Relaxed structures from a DFT study of OH adsorbed on β-Si3N4(10-10) with 4.5 NH2 and 4.5 NH per nm²

They can include metastable forms and reference structures, such as a clean host or a free molecule. Learned potentials proposed many of the starting structures, and made any amorphous part.

A slab (H31N54OSi36, net moment 1 μB), relaxed in r2SCAN+rVV10 with the first 48 atoms held:
122
Lattice="11.5584 0 0 -1.5723 11.451 0 0 0 26" pbc="T T F"
H 10.957 0.417 5
H 8.768 2.325 5
H 6.58 4.234 5
H 4.391 6.143 5
H 2.203 8.051 5
H 0.014 9.96 5
H 4.838 0.961 6.159
H 2.649 2.869 6.159
H 0.461 4.778 6.159
H 9.831 6.686 6.159
H 7.642 8.595 6.159
H 5.454 10.504 6.159
Si 10.872 0.317 6.477
Si 8.683 2.225 6.477
Si 6.495 4.134 6.477
Si 4.306 6.042 6.477
Si 2.118 7.951 6.477
Si -0.071 9.859 6.477
N 5.232 0.477 6.955
N 9.247 0.663 6.975
N 3.044 2.386 6.955
N 7.058 2.571 6.975
N 0.855 4.294 6.955
N 4.87 4.48 6.975
N 10.225 6.203 6.955
N 2.681 6.388 6.975
N 8.037 8.111 6.955
N 0.493 8.297 6.975
N 5.848 10.02 6.955
N 9.863 10.205 6.975
N 0.355 1.511 7.179
N 9.725 3.42 7.179
N 7.536 5.328 7.179
N 5.348 7.237 7.179
N 3.159 9.145 7.179
N 0.971 11.054 7.179
Si 1.998 1.187 7.629
Si -0.191 3.095 7.629
Si 9.18 5.003 7.629
Si 6.991 6.912 7.629
Si 4.803 8.82 7.629
Si 2.614 10.729 7.629
Si 6.138 1.516 7.997
Si 3.95 3.425 7.997
Si 1.761 5.333 7.997
Si -0.427 7.242 7.997
Si 8.943 9.15 7.997
Si 6.754 11.059 7.997
N 7.257 0.601 8.935
N 5.062 2.507 8.936
N 2.879 4.412 8.946
N 0.697 6.33 8.94
N 10.062 8.239 8.941
N 7.867 10.144 8.943
N 2.096 1.275 9.364
N -0.096 3.175 9.365
N 9.286 5.079 9.355
N 7.098 6.975 9.365
N 4.918 8.889 9.363
N 2.739 10.829 9.369
Si 3.224 0.356 10.313
Si 1.044 2.28 10.328
Si 10.436 4.199 10.318
Si 8.243 6.088 10.317
Si 6.053 7.985 10.329
Si 3.854 9.885 10.316
Si 5.157 2.674 10.649
Si 7.388 0.701 10.652
Si 3.028 4.58 10.67
Si 0.836 6.488 10.662
Si 10.197 8.386 10.664
Si 8.01 10.298 10.665
N 9.034 0.441 11.122
N 4.678 4.26 11.126
N 2.475 6.155 11.133
N 0.278 8.065 11.139
N 9.645 9.972 11.13
N 6.67 2.141 11.219
N 4.109 1.475 11.277
N 1.987 3.356 11.279
N -0.197 5.282 11.269
N 9.16 7.18 11.275
N 6.97 9.081 11.291
N 4.81 10.926 11.289
N 0.153 1.27 11.431
N 5.183 6.964 11.43
N 2.973 8.874 11.404
N 0.779 10.798 11.414
N 9.589 3.24 11.513
N 7.419 5.084 11.489
Si 10.063 1.613 11.884
Si 5.763 5.388 11.92
Si 3.546 7.294 11.875
Si 1.342 9.212 11.874
Si -0.863 11.129 11.868
H 1.708 3.436 12.246
H -0.499 5.366 12.232
H 9.343 6.848 12.216
H 7.255 8.689 12.178
H 5.072 10.552 12.19
H 3.981 1.43 12.277
Si 8.434 4.09 12.504
H 7.053 2.512 12.798
O 7.577 3.058 13.449
N 9.959 1.322 13.592
N 9.281 5.149 13.591
N 5.734 5.283 13.636
N 3.472 7.031 13.578
N 1.27 8.941 13.579
N -0.949 10.838 13.573
H 9.685 11.044 13.941
H 9.054 1.555 13.986
H 6.133 4.436 14.023
H 4.83 5.483 14.046
H 2.567 7.271 13.97
H 0.357 9.177 13.957
H 10.67 1.791 14.14
H 8.646 5.716 14.145
H 4.195 7.502 14.108
H 1.973 9.439 14.111
H -0.274 11.358 14.121
H 9.921 4.691 14.228

A slab (H31N54OSi36, net moment 1 μB), relaxed in r2SCAN+rVV10 with the first 48 atoms held:
122
Lattice="11.5584 0 0 -1.5723 11.451 0 0 0 26" pbc="T T F"
H 10.957 0.417 5
H 8.768 2.325 5
H 6.58 4.234 5
H 4.391 6.143 5
H 2.203 8.051 5
H 0.014 9.96 5
H 4.838 0.961 6.159
H 2.649 2.869 6.159
H 0.461 4.778 6.159
H 9.831 6.686 6.159
H 7.642 8.595 6.159
H 5.454 10.504 6.159
Si 10.872 0.317 6.477
Si 8.683 2.225 6.477
Si 6.495 4.134 6.477
Si 4.306 6.042 6.477
Si 2.118 7.951 6.477
Si -0.071 9.859 6.477
N 5.232 0.477 6.955
N 9.247 0.663 6.975
N 3.044 2.386 6.955
N 7.058 2.571 6.975
N 0.855 4.294 6.955
N 4.87 4.48 6.975
N 10.225 6.203 6.955
N 2.681 6.388 6.975
N 8.037 8.111 6.955
N 0.493 8.297 6.975
N 5.848 10.02 6.955
N 9.863 10.205 6.975
N 0.355 1.511 7.179
N 9.725 3.42 7.179
N 7.536 5.328 7.179
N 5.348 7.237 7.179
N 3.159 9.145 7.179
N 0.971 11.054 7.179
Si 1.998 1.187 7.629
Si -0.191 3.095 7.629
Si 9.18 5.003 7.629
Si 6.991 6.912 7.629
Si 4.803 8.82 7.629
Si 2.614 10.729 7.629
Si 6.138 1.516 7.997
Si 3.95 3.425 7.997
Si 1.761 5.333 7.997
Si -0.427 7.242 7.997
Si 8.943 9.15 7.997
Si 6.754 11.059 7.997
N 7.265 0.61 8.924
N 5.062 2.504 8.947
N 0.687 6.322 8.947
N 10.056 8.232 8.949
N 7.866 10.133 8.942
N 2.879 4.415 8.951
N 2.116 1.278 9.363
N -0.078 3.183 9.36
N 9.289 5.092 9.361
N 7.1 7.006 9.361
N 4.912 8.918 9.357
N 2.729 10.817 9.357
Si 3.242 0.353 10.306
Si 1.053 2.274 10.316
Si 10.422 4.183 10.315
Si 8.225 6.086 10.318
Si 6.025 7.994 10.306
Si 3.86 9.913 10.325
Si 7.388 0.743 10.642
Si 5.222 2.662 10.666
Si 3.029 4.561 10.679
Si 0.821 6.471 10.672
Si 10.179 8.383 10.674
Si 7.998 10.303 10.656
N 9.03 0.431 11.091
N 6.858 2.321 11.112
N 2.456 6.136 11.148
N 0.257 8.05 11.146
N 9.628 9.968 11.146
N 4.67 4.231 11.16
N 4.26 1.362 11.275
N 2.01 3.32 11.281
N -0.222 5.261 11.28
N 9.104 7.2 11.283
N 6.868 9.156 11.276
N 4.782 10.99 11.336
N 0.161 1.264 11.414
N 9.548 3.171 11.427
N 7.358 5.058 11.411
N 5.148 6.971 11.383
N 2.951 8.871 11.368
N 0.775 10.794 11.393
Si 10.072 1.573 11.854
Si 7.895 3.479 11.864
Si 5.729 5.42 11.913
Si 3.521 7.304 11.859
Si 1.332 9.208 11.852
Si -0.857 11.127 11.869
H 4.226 1.228 12.277
H 1.946 3.203 12.281
H -0.236 5.104 12.276
H 9.096 7.03 12.278
H 6.871 8.982 12.272
H 5.022 11.319 13.047
N 9.903 1.191 13.529
N 7.645 3.238 13.549
N 5.733 5.392 13.621
N 3.466 7.064 13.564
N 1.271 8.949 13.562
N -0.905 10.864 13.577
H 8.967 0.911 13.804
H 7.315 2.323 13.834
O 6.846 0.248 13.937
H 0.357 9.178 13.943
H 6.25 4.599 13.988
H 2.579 7.347 13.968
H 9.76 11.171 13.954
H 4.827 5.497 14.055
H 4.227 7.487 14.079
H 1.966 9.476 14.078
H -0.169 11.345 14.082
H 10.287 1.829 14.212
H 8.33 3.587 14.202
H 5.187 10.978 14.563

A slab (H31N54OSi36, net moment 1 μB), relaxed in r2SCAN+rVV10 with the first 48 atoms held:
122
Lattice="11.5584 0 0 -1.5723 11.451 0 0 0 26" pbc="T T F"
H 10.957 0.417 5
H 8.768 2.325 5
H 6.58 4.234 5
H 4.391 6.143 5
H 2.203 8.051 5
H 0.014 9.96 5
H 4.838 0.961 6.159
H 2.649 2.869 6.159
H 0.461 4.778 6.159
H 9.831 6.686 6.159
H 7.642 8.595 6.159
H 5.454 10.504 6.159
Si 10.872 0.317 6.477
Si 8.683 2.225 6.477
Si 6.495 4.134 6.477
Si 4.306 6.042 6.477
Si 2.118 7.951 6.477
Si -0.071 9.859 6.477
N 5.232 0.477 6.955
N 9.247 0.663 6.975
N 3.044 2.386 6.955
N 7.058 2.571 6.975
N 0.855 4.294 6.955
N 4.87 4.48 6.975
N 10.225 6.203 6.955
N 2.681 6.388 6.975
N 8.037 8.111 6.955
N 0.493 8.297 6.975
N 5.848 10.02 6.955
N 9.863 10.205 6.975
N 0.355 1.511 7.179
N 9.725 3.42 7.179
N 7.536 5.328 7.179
N 5.348 7.237 7.179
N 3.159 9.145 7.179
N 0.971 11.054 7.179
Si 1.998 1.187 7.629
Si -0.191 3.095 7.629
Si 9.18 5.003 7.629
Si 6.991 6.912 7.629
Si 4.803 8.82 7.629
Si 2.614 10.729 7.629
Si 6.138 1.516 7.997
Si 3.95 3.425 7.997
Si 1.761 5.333 7.997
Si -0.427 7.242 7.997
Si 8.943 9.15 7.997
Si 6.754 11.059 7.997
N 7.249 0.596 8.949
N 5.063 2.506 8.949
N 2.875 4.416 8.948
N 0.685 6.323 8.948
N 10.054 8.226 8.946
N 7.884 10.156 8.936
N 2.118 1.269 9.359
N -0.073 3.184 9.36
N 9.299 5.102 9.361
N 7.101 6.996 9.353
N 4.917 8.897 9.353
N 2.737 10.811 9.358
Si 3.241 0.348 10.31
Si 1.054 2.266 10.311
Si 10.418 4.176 10.314
Si 8.215 6.08 10.305
Si 6.044 7.987 10.315
Si 3.854 9.879 10.305
Si 7.393 0.727 10.672
Si 5.195 2.64 10.675
Si 3.002 4.557 10.675
Si 0.807 6.468 10.674
Si 10.18 8.394 10.664
Si 7.995 10.276 10.668
N 9.028 0.408 11.139
N 0.248 8.046 11.143
N 9.637 9.966 11.131
N 6.83 2.301 11.153
N 4.637 4.213 11.155
N 2.438 6.13 11.155
N 4.174 1.407 11.287
N 1.957 3.346 11.289
N -0.266 5.281 11.29
N 9.044 7.247 11.276
N 6.954 9.066 11.333
N 4.851 10.895 11.282
N 0.173 1.241 11.399
N 9.535 3.139 11.389
N 7.343 5.045 11.381
N 5.139 6.943 11.356
N 2.958 8.861 11.376
N 0.781 10.777 11.391
Si 10.096 1.562 11.859
Si 7.902 3.468 11.858
Si 5.708 5.382 11.857
Si 3.522 7.286 11.861
Si 1.334 9.195 11.861
Si -0.849 11.11 11.857
H 4.309 1.127 12.248
H 2.139 3.031 12.231
H -0.111 4.993 12.246
H 9.019 7.106 12.276
H 4.925 10.645 12.264
H 6.287 9.154 12.981
N 10.017 1.292 13.567
N 7.839 3.217 13.568
N 5.665 5.138 13.568
N 3.5 7.041 13.566
N 1.285 8.928 13.564
N -0.921 10.829 13.562
O 5.75 9.304 13.806
H 9.106 1.555 13.936
H 6.929 3.481 13.941
H 4.758 5.42 13.936
H 9.721 11.054 13.938
H 2.585 7.221 13.964
H 4.179 7.638 14.034
H 0.394 9.191 13.971
H 10.722 1.789 14.098
H 8.542 3.736 14.082
H 6.361 5.692 14.057
H 2.033 9.372 14.083
H -0.227 11.335 14.1
H 6.321 9.838 14.366

A slab (H31N54OSi36, net moment 1 μB), relaxed in r2SCAN+rVV10 with the first 48 atoms held:
122
Lattice="11.5584 0 0 -1.5723 11.451 0 0 0 26" pbc="T T F"
H 10.957 0.417 5
H 8.768 2.325 5
H 6.58 4.234 5
H 4.391 6.143 5
H 2.203 8.051 5
H 0.014 9.96 5
H 4.838 0.961 6.159
H 2.649 2.869 6.159
H 0.461 4.778 6.159
H 9.831 6.686 6.159
H 7.642 8.595 6.159
H 5.454 10.504 6.159
Si 10.872 0.317 6.477
Si 8.683 2.225 6.477
Si 6.495 4.134 6.477
Si 4.306 6.042 6.477
Si 2.118 7.951 6.477
Si -0.071 9.859 6.477
N 5.232 0.477 6.955
N 9.247 0.663 6.975
N 3.044 2.386 6.955
N 7.058 2.571 6.975
N 0.855 4.294 6.955
N 4.87 4.48 6.975
N 10.225 6.203 6.955
N 2.681 6.388 6.975
N 8.037 8.111 6.955
N 0.493 8.297 6.975
N 5.848 10.02 6.955
N 9.863 10.205 6.975
N 0.355 1.511 7.179
N 9.725 3.42 7.179
N 7.536 5.328 7.179
N 5.348 7.237 7.179
N 3.159 9.145 7.179
N 0.971 11.054 7.179
Si 1.998 1.187 7.629
Si -0.191 3.095 7.629
Si 9.18 5.003 7.629
Si 6.991 6.912 7.629
Si 4.803 8.82 7.629
Si 2.614 10.729 7.629
Si 6.138 1.516 7.997
Si 3.95 3.425 7.997
Si 1.761 5.333 7.997
Si -0.427 7.242 7.997
Si 8.943 9.15 7.997
Si 6.754 11.059 7.997
N 7.268 0.615 8.937
N 5.062 2.504 8.948
N 2.875 4.412 8.949
N 0.687 6.323 8.949
N 10.057 8.231 8.948
N 7.867 10.135 8.947
N 2.119 1.274 9.36
N -0.076 3.18 9.359
N 9.293 5.096 9.358
N 7.107 7.016 9.359
N 4.906 8.907 9.351
N 2.725 10.811 9.354
Si 3.238 0.342 10.305
Si 1.052 2.264 10.311
Si 10.423 4.181 10.311
Si 8.229 6.091 10.311
Si 6.026 7.994 10.304
Si 3.856 9.903 10.314
Si 7.38 0.738 10.669
Si 5.215 2.648 10.667
Si 3.011 4.553 10.674
Si 0.818 6.471 10.676
Si 10.182 8.381 10.673
Si 7.988 10.302 10.667
N 9.024 0.428 11.133
N 6.846 2.324 11.136
N 9.621 9.96 11.142
N 4.649 4.217 11.152
N 2.451 6.124 11.155
N 0.257 8.048 11.156
N 4.254 1.351 11.274
N 2 3.312 11.281
N -0.225 5.258 11.28
N 9.108 7.196 11.281
N 6.854 9.159 11.277
N 4.78 10.967 11.334
N 0.166 1.245 11.401
N 9.545 3.16 11.405
N 7.349 5.059 11.389
N 5.151 6.959 11.374
N 2.954 8.857 11.358
N 0.773 10.784 11.389
Si 10.092 1.575 11.863
Si 7.909 3.482 11.859
Si 5.717 5.389 11.863
Si 3.521 7.293 11.858
Si 1.341 9.203 11.866
Si -0.858 11.109 11.858
H 4.236 1.197 12.273
H 1.961 3.175 12.28
H -0.222 5.083 12.273
H 9.098 7.037 12.277
H 6.67 9.129 12.274
H 4.855 10.322 12.995
N 10.011 1.294 13.569
N 7.828 3.213 13.567
N 5.66 5.146 13.574
N 3.481 7.042 13.565
N 1.325 8.969 13.572
N -0.921 10.829 13.563
H 9.103 1.564 13.939
H 6.911 3.451 13.936
H 4.767 5.473 13.942
H 2.545 7.181 13.931
O 4.972 9.841 13.859
H 9.72 11.035 13.946
H 4.083 7.715 14.037
H 0.454 9.254 14.006
H 10.723 1.776 14.106
H 8.517 3.734 14.098
H 6.387 5.653 14.067
H 2.111 9.385 14.057
H -0.232 11.345 14.098
H 5.486 10.448 14.399

A slab (H30N54Si36), relaxed in r2SCAN+rVV10 with the first 48 atoms held:
120
Lattice="11.5584 0 0 -1.5723 11.451 0 0 0 26" pbc="T T F"
H 10.957 0.417 5
H 8.768 2.325 5
H 6.58 4.234 5
H 4.391 6.143 5
H 2.203 8.051 5
H 0.014 9.96 5
H 4.838 0.961 6.159
H 2.649 2.869 6.159
H 0.461 4.778 6.159
H 9.831 6.686 6.159
H 7.642 8.595 6.159
H 5.454 10.504 6.159
Si 10.872 0.317 6.477
Si 8.683 2.225 6.477
Si 6.495 4.134 6.477
Si 4.306 6.042 6.477
Si 2.118 7.951 6.477
Si -0.071 9.859 6.477
N 5.232 0.477 6.955
N 9.247 0.663 6.975
N 3.044 2.386 6.955
N 7.058 2.571 6.975
N 0.855 4.294 6.955
N 4.87 4.48 6.975
N 10.225 6.203 6.955
N 2.681 6.388 6.975
N 8.037 8.111 6.955
N 0.493 8.297 6.975
N 5.848 10.02 6.955
N 9.863 10.205 6.975
N 0.355 1.511 7.179
N 9.725 3.42 7.179
N 7.536 5.328 7.179
N 5.348 7.237 7.179
N 3.159 9.145 7.179
N 0.971 11.054 7.179
Si 1.998 1.187 7.629
Si -0.191 3.095 7.629
Si 9.18 5.003 7.629
Si 6.991 6.912 7.629
Si 4.803 8.82 7.629
Si 2.614 10.729 7.629
Si 6.138 1.516 7.997
Si 3.95 3.425 7.997
Si 1.761 5.333 7.997
Si -0.427 7.242 7.997
Si 8.943 9.15 7.997
Si 6.754 11.059 7.997
N 7.251 0.598 8.943
N 5.062 2.511 8.944
N 2.877 4.418 8.948
N 0.682 6.323 8.944
N 10.054 8.232 8.945
N 7.866 10.142 8.947
N 2.127 1.27 9.358
N -0.066 3.175 9.359
N 9.305 5.082 9.358
N 7.118 6.99 9.357
N 4.932 8.907 9.355
N 2.744 10.815 9.358
Si 3.239 0.344 10.308
Si 1.053 2.254 10.309
Si 10.42 4.161 10.311
Si 8.232 6.065 10.31
Si 6.041 7.975 10.305
Si 3.853 9.883 10.306
Si 7.366 0.712 10.668
Si 5.173 2.638 10.67
Si 3 4.543 10.679
Si 0.8 6.446 10.671
Si 10.171 8.354 10.672
Si 7.984 10.261 10.674
N 6.804 2.282 11.137
N 2.43 6.113 11.146
N 0.244 8.021 11.146
N 9.616 9.93 11.149
N 8.998 0.386 11.153
N 4.636 4.211 11.17
N 4.143 1.414 11.312
N 1.962 3.322 11.308
N -0.236 5.23 11.307
N 5.134 6.933 11.341
N 9.129 7.143 11.301
N 6.938 9.051 11.307
N 4.753 10.954 11.316
N 0.156 1.209 11.363
N 9.521 3.12 11.374
N 7.342 5.014 11.368
N 2.955 8.84 11.355
N 0.771 10.749 11.361
Si 10.087 1.543 11.844
Si 7.883 3.438 11.817
Si 3.516 7.268 11.836
Si 1.33 9.175 11.84
Si -0.856 11.084 11.841
Si 5.722 5.392 11.873
H 4.574 0.918 12.083
H 2.345 2.859 12.122
H 0.137 4.782 12.134
H 7.289 8.605 12.145
H 5.181 10.458 12.09
H 9.449 6.73 12.167
N 7.77 3.11 13.516
N 3.483 7.013 13.541
N 1.29 8.919 13.549
N 10.065 1.288 13.557
N 5.775 5.396 13.585
N -0.897 10.825 13.55
H 6.886 2.8 13.888
H 2.583 7.253 13.945
H 0.387 9.166 13.942
H 9.754 11.058 13.942
H 9.17 1.547 13.956
H 6.42 4.77 14.033
H 10.792 1.791 14.053
H 4.898 5.488 14.075
H 4.215 7.491 14.051
H 2.008 9.42 14.06
H -0.19 11.339 14.063
H 8.284 3.661 14.188
